Simulation summary

A C atom (bonded to 3 H and C; one of 3 alike) of intact adsorbed tBuCOOH on amorphous Al₂O₃ with 7.2 OH groups/nm² (surface concentration Γ = 0.90 nm⁻²) was studied in HSE06 ΔSCF on r2SCAN+rVV10 geometries (remark: not checked against measurements; one small patch, and a learned potential made the glass; the surface is metastable, as it has a lower form), where its core-level C 1s binding-energy shift (relative to C bonded to 3 H and C in gaseous tBuCOOH) equals -0.24 eV. Within RPBE ΔSCF on r2SCAN+rVV10 geometries, a C atom (in C9H15Pt; bonded to H, 2 C and Pt; one of 4 alike) of the adsorbed product of the step Pt(MeCp)Me3 → C9H15Pt* + H* (Pt(MeCp)Me3 dissociates at a C-H bond of the ring's methyl) on O(2×2)/Ru(0001) surface with hcp-site O at 1/4 ML coverage (surface concentration Γ = 0.99 nm⁻²) (remark: not checked against measurements; the product may have lower forms) is found to have a core-level C 1s binding-energy shift (relative to C bonded to H, 2 C and Pt in gaseous Pt(MeCp)Me3, 1.43, 1.43 and 2.33 Å from its heavy neighbours, after adding the adsorbate-free surface's work function) of -0.31 eV.